Computed values

rutile GeO2 in P42/mnm, Tc on Ge's site, charge +1, spin 1, about C2h symmetry, nucleus: Ge with 6 O at 1.85 to 1.91 Å, 3.48 Å from the atom with the most spin, mean of 4 alike; PBEsol on HSE06 geometries (remark: the ground state is unsure); e²qQ/h of ⁷³Ge: 13.9 MHz; N↑ − N↓ in the atom's Voronoi cell: 0.004 electrons